Task: estimate the rVV10 result for Hg1 S3 Zn2 in P1.
Answer: mean distance from Zn to its 2 nearest neighbours 2.358 Å